DFT results

| compound | case | theory | remark | result |
|---|---|---|---|---|
| self-trapped holes (a peroxide at charge +2) in amorphous In-Ga oxide (In:Ga = 1:2) | on atoms within a few Å of an O site at the top of the valence band, originally bonded to In at 2.02 Å, In at 2.08 Å, In at 2.12 Å | HISS | a learned potential made the glass; not checked against measurements, and a related check on crystals missed; a single hole may be bound too weakly; one site in one model | effective correlation energy U -1.20 eV |
| interstitial O2 molecule in a-InGaZnO of composition In:Ga:Zn = 3:2:1 | cavity-adjacent site, triplet η¹-O2 on Zn when q = 0, r(Zn–O) = 2.36 Å, terminal O not metal-coordinated | hybrid DFT (HSE06) | a learned potential made the glass; not checked against measurements, and a related check on crystals missed; one site in one model | effective correlation energy U 0.07 eV |
| interstitial H near the SiO2/Si(111) interface | within amorphous SiO2, 0.1 Å off interface 2, attached to 2 Si in charge state q = +1, to 1 Si in charge state q = -1 | DFT (r2SCAN) | one site in one model; the same calculation in HSE06 missed its lab check | effective correlation energy U (charge 0) -0.05 eV |
| O interstitial defect in a low-density amorphous InGaZnO4 network (4.75 g cm⁻³) | at a site where it rests at charge 0 as a peroxide ion, with O bonded to Ga at 1.94 Å, Zn at 2.21 Å, and O bonded to Ga at 2.05 Å, In at 2.21 Å | HISS | a learned potential made the glass; not checked against measurements, and a related check on crystals missed; a single hole may be bound too weakly; one site in one model; includes a lasting rearrangement of the glass | effective correlation energy U 0.02 eV |